Compound	Symmetry	System	Theory	Remark	Result
rhombohedral Pb2ZrHfO6	R3m	+1.6% uniaxial strain along [0001], other dimensions held	DFT-PBE	doubtful	harmonic mean of the directional hole effective masses 1.032 m_e
orthorhombic tridymite (SiO2)	C2221	+1.2% uniaxial strain along [100]	DFT (LDA)	-	strain energy per atom 0.368 meV atom⁻¹; tension-positive uniaxial stress 0.733 GPa
rhombohedral ZnHgTe2	R3m	-1% biaxial strain in the (0001) plane	r2SCAN+SOC	-	strain energy per atom 1.632 meV atom⁻¹; half-trace of the in-plane stress tensor (compression negative) -0.840 GPa
K2FeV2O7	P-421m	-	PBE+U	-	heat of formation -2.31 eV atom⁻¹
trigonal Sn3Se2Te	P-3m1	+0.75% biaxial strain in the (0001) plane	DFT-PBEsol	without LO-TO splitting	highest phonon wavenumber at q = 0 (without LO–TO splitting) 150 cm⁻¹
trigonal TaMo2N3	P-3m1	-	PBE+SOC	-	V/N 10.4 Å^3/atom
Mn2ZrSnO6	R3	-	DFT-PBEsol	-	effective mass of electrons 0.39 m_e
orthorhombic WMo2	Fmmm	-1% uniaxial strain along [001]	PET-OMat-S (machine-learned potential)	-	V/N 15.9 Å^3/atom